Simulation summary

compound & symmetry & theory & result \\
\hline
Ir4RhMo & Cmmm, #65 & r2SCAN & n(Mo 4d) per atom summed over filled states 5.1; mean energy of the filled molybdenum 4d states measured from the Fermi level -3.71 eV; n(Rh 4d) per atom summed over filled states 8.1; mean energy of the filled rhodium 4d states measured from the Fermi level -3.62 eV; n(Ir 5d) per atom summed over filled states 7.8; mean energy of the filled iridium 5d states measured from the Fermi level -3.71 eV \\
TiCuRbSe2S & Cmcm, #63 & r2SCAN & n(Se 4p) per atom summed over filled states 4.8; mean energy of the filled selenium 4p states measured from the Fermi level -3.24 eV; n(S 3p) per atom summed over filled states 4.9; mean energy of the filled sulfur 3p states measured from the Fermi level -3.86 eV \\